Simulation summary

OH-terminated α-cristobalite SiO$_{2}$(101) bearing 4.9 single Si–OH groups per square nanometer, O atom (in C4H12NO3Si; bonded to C and O) of the adsorbed product of the step O-SiMe2(NMe2)* + O3 → O-SiMe2(NMeCH2-OOOH)* (earlier: SiMe2(NMe2)2 binds at O-H and loses NMe2 as HNMe2), coverage 0.61 per nm² | r2SCAN ΔSCF on r2SCAN+rVV10 geometries (remark: its lab check passed, but had no case like this; the product may have lower forms) | initial-state part of the O 1s shift (relative to the substrate's own line): 1.99 eV
hydroxylated monoclinic ZrO2(-111), with 4.5 bridging OH per nm², O atom (in C9H17N2O3Zr; bonded to O and C; one of 2 alike) of the adsorbed product of the step O-Zr(C5H5)(NMe2)2* + O3 → O-Zr(NMe2)2(C5H5O3)* (earlier: ZrCp(NMe2)3 binds at O-H and loses NMe2 as HNMe2), coverage 0.75 per nm² | r2SCAN ΔSCF on r2SCAN+rVV10 geometries (remark: not checked against measurements; the product may have lower forms) | initial-state part of the O 1s shift (relative to O bonded to O in gaseous O3): -1.64 eV